{"formula": "adsorbed Ge monomer on Si(100)-(2×1) with one H at each end of every surface dimer", "xc": "transition-state theory on rev-vdW-DF2", "remark": "the same calculation in r2SCAN+rVV10 missed its lab check on barriers; the prefactor is assumed, and may be tenfold off", "adatom hop rate per path along the second-easiest diffusion direction at 25 °C [s⁻¹]": 8.3e-09, "adatom hop rate per path along the second-easiest diffusion direction at 100 °C [s⁻¹]": 0.00016, "adatom hop rate per path along the second-easiest diffusion direction at 250 °C [s⁻¹]": 14, "adatom hop rate per path along the second-easiest diffusion direction at 400 °C [s⁻¹]": 8000}
{"formula": "lone N ad-atom on W(211)", "xc": "transition-state theory on r2SCAN+rVV10 with PBEsol's prefactor", "remark": "this method missed its lab check on barriers; the program warned about an electronic state; the slab's magnetism may be an artefact", "adatom hop rate per path along the second-easiest diffusion direction at 25 °C [s⁻¹]": 4.8e-08, "adatom hop rate per path along the second-easiest diffusion direction at 100 °C [s⁻¹]": 0.00057, "adatom hop rate per path along the second-easiest diffusion direction at 250 °C [s⁻¹]": 26, "adatom hop rate per path along the second-easiest diffusion direction at 400 °C [s⁻¹]": 9700}